Computed values

Crystal & Case & Theory & Remark & Shortest Mo-Si distance [Å] & Bader charge of the Mo solute [e] & Expansion normal to the boundary, relative to the clean one [Å] \\
\hline
Mo substituting for Ti at the (011) twin boundary in C54 TiSi$_{2}$ & 0.88 solutes/nm², a < b < c setting & r²SCAN & the solute's site lies off the boundary plane & 2.49 & 0.21 & -0.01 \\